Formula  Symmetry  System  experiment  Method  Result
monoclinic strontium tantalum oxide (SrTa2O6)  No. 12  -  SrTa2O6 (orthorhombic, Pnma): band gap = 4.4 eV  HSE06 hybrid DFT  computed smallest direct gap 5.754 eV; hole mass (harmonic mean over directions) 1.240 m_e
tetragonal zirconium niobium silicide (Zr2NbSi2)  No. 127  uniaxial strain ∥ [110]: -1.2%  -  rev-vdW-DF2  density of states within about 0.2 eV of the Fermi level 0.418 states/eV per atom